First-principles data

Crystal & Space group & Functional & Result \\
\hline
CoAs2O4 & P42/mbc & r2SCAN+U & largest altermagnetic band splitting 0.21 eV; mean altermagnetic band splitting 0.029 eV; stabilization energy of the best altermagnetic state over the best non-altermagnetic state 2.7 meV per magnetic atom \\
ThTe2 & Pnma & DFT (PBEsol) & density 8.90 g/cm^3; formation energy ΔEcp relative to the most competing phases 21 meV per atom; electronic density of states at the Fermi level N(EF) 0.06 per eV per atom \\
Ru3S5F2 & Pca21, orthorhombic & r2SCAN+rVV10 & cell volume per atom 15 Å³ per atom \\
Ti2NbO5 & C2/m, monoclinic & r2SCAN+U & density 4.75 g/cm^3; formation energy ΔEcp relative to the most competing phases 78 meV per atom \\
Ca2Y3Co5C5 & P42, tetragonal & r2SCAN meta-GGA & max. atomic moment 1.50 μB; saturation magnetization 0.00 T; absolute value of the spin polarization at EF 0.00 %; E(lowest non-FM order) − E(FM) -55 meV per magnetic atom \\
TiTaMn4 & F-43m, cubic & r2SCAN meta-GGA & cell volume per atom 14 Å³ per atom \\
Hf3PtC2 & P63/mmc, hexagonal & r2SCAN meta-GGA & shear modulus 112 GPa; modulus of elasticity in tension 286 GPa \\
NaAgSiF6 & P212121, orthorhombic & r2SCAN meta-GGA & magnetization M 0.0 μ_B/atom \\